First-principles data

1. Li3TiV4O8 (C2/m): r2SCAN+U shifted to the HSE06 gap long-wavelength refractive index 2.74, electronic contribution to the dielectric constant 7.51, refractive index at 589 nm 2.32, zero-frequency electronic birefringence Δn(0) 0.945, double refraction for 589 nm light 1.007, direct absorption onset at α = 1 μm⁻¹ 1.30 eV
2. NaCd2InTe4 (I-42m): r2SCAN+rVV10 shifted to the HSE06 gap long-wavelength refractive index 2.57, electronic contribution to the dielectric constant 6.60, refractive index at 589 nm 2.96, zero-frequency electronic birefringence Δn(0) 0.001, double refraction for 589 nm light 0.016, direct absorption onset at α = 1 μm⁻¹ 1.87 eV
3. Mg30ZnNbO32 (P4/mmm): r2SCAN shifted to the HSE06 gap long-wavelength refractive index 1.74, electronic contribution to the dielectric constant 3.03, refractive index at 589 nm 1.76, zero-frequency electronic birefringence Δn(0) 0.003, double refraction for 589 nm light 0.004, direct absorption onset at α = 1 μm⁻¹ 5.27 eV
4. SrCeBr6 (C2/m): r2SCAN+rVV10 shifted to the HSE06 gap long-wavelength refractive index 1.94, electronic contribution to the dielectric constant 3.76, refractive index at 589 nm 2.10, zero-frequency electronic birefringence Δn(0) 0.028, double refraction for 589 nm light 0.053, direct absorption onset at α = 1 μm⁻¹ 2.56 eV
5. FeP3O11 (C2/c): r2SCAN+U shifted to the HSE06 gap long-wavelength refractive index 1.63, electronic contribution to the dielectric constant 2.66, refractive index at 589 nm 1.65, zero-frequency electronic birefringence Δn(0) 0.114, double refraction for 589 nm light 0.120, νd 36
6. Na2CaGe6O14 (C2): r2SCAN shifted to the HSE06 gap long-wavelength refractive index 1.74, electronic contribution to the dielectric constant 3.02, refractive index at 589 nm 1.76, zero-frequency electronic birefringence Δn(0) 0.049, double refraction for 589 nm light 0.051, νd 49
7. K3US4 (P2/c): r2SCAN+rVV10 shifted to the HSE06 gap long-wavelength refractive index 2.08, electronic contribution to the dielectric constant 4.32, refractive index at 589 nm 2.19, zero-frequency electronic birefringence Δn(0) 0.116, double refraction for 589 nm light 0.156, direct absorption onset at α = 1 μm⁻¹ 3.21 eV
8. Tl2HgNpBr8 (P2/m): r2SCAN+rVV10 shifted to the HSE06 gap long-wavelength refractive index 1.99, electronic contribution to the dielectric constant 3.97, refractive index at 589 nm 2.08, zero-frequency electronic birefringence Δn(0) 0.123, double refraction for 589 nm light 0.152, direct absorption onset at α = 1 μm⁻¹ 2.66 eV
9. AgGaI2Br2 (P1): r2SCAN+rVV10 shifted to the HSE06 gap long-wavelength refractive index 2.01, electronic contribution to the dielectric constant 4.04, refractive index at 589 nm 2.08, zero-frequency electronic birefringence Δn(0) 0.076, double refraction for 589 nm light 0.093, νd 19
10. In2Ga4O9 (P-3c1): r2SCAN shifted to the HSE06 gap long-wavelength refractive index 1.96, electronic contribution to the dielectric constant 3.84, refractive index at 589 nm 2.00, zero-frequency electronic birefringence Δn(0) 0.033, double refraction for 589 nm light 0.033, νd 35
11. LiTlPtF6 (P-31c): r2SCAN shifted to the HSE06 gap long-wavelength refractive index 1.68, electronic contribution to the dielectric constant 2.81, refractive index at 589 nm 1.71, zero-frequency electronic birefringence Δn(0) 0.013, double refraction for 589 nm light 0.018, νd 28
12. AgZnAlF6 (P-31c): r2SCAN shifted to the HSE06 gap long-wavelength refractive index 1.46, electronic contribution to the dielectric constant 2.14, refractive index at 589 nm 1.47, zero-frequency electronic birefringence Δn(0) 0.011, double refraction for 589 nm light 0.011, νd 82
13. SrLaCuTeS2 (Cmcm): r2SCAN+rVV10 shifted to the HSE06 gap long-wavelength refractive index 2.49, electronic contribution to the dielectric constant 6.20, refractive index at 589 nm 2.71, zero-frequency electronic birefringence Δn(0) 0.105, double refraction for 589 nm light 0.130, direct absorption onset at α = 1 μm⁻¹ 2.51 eV
14. Nb2Rh2InBi (I-42d): r2SCAN shifted to the HSE06 gap long-wavelength refractive index 4.60, electronic contribution to the dielectric constant 21.2, refractive index at 589 nm 6.63, zero-frequency electronic birefringence Δn(0) 0.009, double refraction for 589 nm light 0.238, direct absorption onset at α = 1 μm⁻¹ 1.27 eV
15. RbMnF4·H2O (C2/c): r2SCAN+U shifted to the HSE06 gap long-wavelength refractive index 1.50, electronic contribution to the dielectric constant 2.24, refractive index at 589 nm 1.51, zero-frequency electronic birefringence Δn(0) 0.070, double refraction for 589 nm light 0.075, νd 55
16. Rb2Pd3US6 (Fmmm): r2SCAN shifted to the HSE06 gap long-wavelength refractive index 2.50, electronic contribution to the dielectric constant 6.24, refractive index at 589 nm 2.37, zero-frequency electronic birefringence Δn(0) 0.274, double refraction for 589 nm light 0.099, direct absorption onset at α = 1 μm⁻¹ 1.79 eV
17. Cs2NaYSb2 (Ibam): r2SCAN+rVV10 shifted to the HSE06 gap long-wavelength refractive index 2.51, electronic contribution to the dielectric constant 6.30, refractive index at 589 nm 3.19, zero-frequency electronic birefringence Δn(0) 0.153, double refraction for 589 nm light 0.694, direct absorption onset at α = 1 μm⁻¹ 2.14 eV
18. AgSb(SO4)2 (R-3): r2SCAN shifted to the HSE06 gap long-wavelength refractive index 1.90, electronic contribution to the dielectric constant 3.61, refractive index at 589 nm 1.94, zero-frequency electronic birefringence Δn(0) 0.022, double refraction for 589 nm light 0.023, νd 30
19. AsSe2 (C2): r2SCAN+rVV10 shifted to the HSE06 gap long-wavelength refractive index 3.18, electronic contribution to the dielectric constant 10.1, refractive index at 589 nm 3.89, zero-frequency electronic birefringence Δn(0) 0.566, double refraction for 589 nm light 0.979, direct absorption onset at α = 1 μm⁻¹ 1.90 eV
20. C8H2Cl5N (P2_1/m): r2SCAN+rVV10 shifted to the HSE06 gap long-wavelength refractive index 1.86, electronic contribution to the dielectric constant 3.46, refractive index at 589 nm 1.92, zero-frequency electronic birefringence Δn(0) 0.355, double refraction for 589 nm light 0.421, νd 18
21. SrCe(PO4)2 (C2/m): r2SCAN shifted to the HSE06 gap long-wavelength refractive index 1.79, electronic contribution to the dielectric constant 3.20, refractive index at 589 nm 1.86, zero-frequency electronic birefringence Δn(0) 0.066, double refraction for 589 nm light 0.070, νd 13
22. TlVI4 (P-1): r2SCAN+U+rVV10 shifted to the HSE06 gap long-wavelength refractive index 2.64, electronic contribution to the dielectric constant 6.96, refractive index at 589 nm 2.15, zero-frequency electronic birefringence Δn(0) 0.748, double refraction for 589 nm light 0.591, direct absorption onset at α = 1 μm⁻¹ 1.18 eV
23. C11H15NO3 (P-1): r2SCAN+rVV10 shifted to the HSE06 gap long-wavelength refractive index 1.69, electronic contribution to the dielectric constant 2.86, refractive index at 589 nm 1.73, zero-frequency electronic birefringence Δn(0) 0.260, double refraction for 589 nm light 0.307, νd 26
24. CsHSO4 (cesium hydrogen sulfate) (P2_1/c): r2SCAN shifted to the HSE06 gap long-wavelength refractive index 1.54, electronic contribution to the dielectric constant 2.37, refractive index at 589 nm 1.55, zero-frequency electronic birefringence Δn(0) 0.043, double refraction for 589 nm light 0.044, νd 82
25. KTlPaCl6 (P-31c): r2SCAN+rVV10 shifted to the HSE06 gap long-wavelength refractive index 1.67, electronic contribution to the dielectric constant 2.80, refractive index at 589 nm 1.70, zero-frequency electronic birefringence Δn(0) 0.027, double refraction for 589 nm light 0.028, νd 41
26. Na4Y3ScS8 (R-3m): r2SCAN shifted to the HSE06 gap long-wavelength refractive index 2.23, electronic contribution to the dielectric constant 4.98, refractive index at 589 nm 2.35, zero-frequency electronic birefringence Δn(0) 0.118, double refraction for 589 nm light 0.149, νd 14
27. RbNaIrBr6 (P312): r2SCAN+rVV10 shifted to the HSE06 gap long-wavelength refractive index 2.07, electronic contribution to the dielectric constant 4.29, refractive index at 589 nm 1.82, zero-frequency electronic birefringence Δn(0) 0.138, double refraction for 589 nm light 0.446, direct absorption onset at α = 1 μm⁻¹ 1.24 eV
28. Ag3SbF8 (C222): r2SCAN+rVV10 shifted to the HSE06 gap long-wavelength refractive index 1.60, electronic contribution to the dielectric constant 2.54, refractive index at 589 nm 1.62, zero-frequency electronic birefringence Δn(0) 0.040, double refraction for 589 nm light 0.040, νd 26
29. C10H10N2O8 (P-1): r2SCAN+rVV10 shifted to the HSE06 gap long-wavelength refractive index 1.80, electronic contribution to the dielectric constant 3.23, refractive index at 589 nm 1.86, zero-frequency electronic birefringence Δn(0) 0.444, double refraction for 589 nm light 0.531, νd 15
30. Cs2AgCl7 (I4/mmm): r2SCAN+rVV10 shifted to the HSE06 gap long-wavelength refractive index 2.34, electronic contribution to the dielectric constant 5.48, refractive index at 589 nm 3.11, zero-frequency electronic birefringence Δn(0) 0.115, double refraction for 589 nm light 1.000, direct absorption onset at α = 1 μm⁻¹ 1.76 eV
31. InSn2SbSe5 (Cmc2_1): r2SCAN+rVV10 shifted to the HSE06 gap long-wavelength refractive index 3.77, electronic contribution to the dielectric constant 14.2, refractive index at 589 nm 5.20, zero-frequency electronic birefringence Δn(0) 0.354, double refraction for 589 nm light 1.269, direct absorption onset at α = 1 μm⁻¹ 1.38 eV
32. Cs2Sb4S7 (P2_1/c): r2SCAN+rVV10 shifted to the HSE06 gap long-wavelength refractive index 2.59, electronic contribution to the dielectric constant 6.73, refractive index at 589 nm 2.93, zero-frequency electronic birefringence Δn(0) 0.365, double refraction for 589 nm light 0.561, direct absorption onset at α = 1 μm⁻¹ 2.49 eV